We ran HISS on neutral interstitial F in Fe4MnO8Zn in F-43m, No. 216 (28-atom supercell) and found that its net spin magnetisation per cell is 17 μB and its largest atomic spin magnetic moment is 4.124 μB.
When a Fe substitutional on Ga in B1 gallium mononitride (1 out of 27) is calculated with DFT (PBEsol) (remark: doubtful), the net spin magnetisation per cell is 1.364 μB and the largest atomic spin magnetic moment is 1.186 μB.